First-principles data

Within r2SCAN, the calcium lanthanum tin oxide Ca2La2SnO7 in P2_1, #4 is found to have a net magnetic moment μ of 0.00 Bohr magnetons per atom.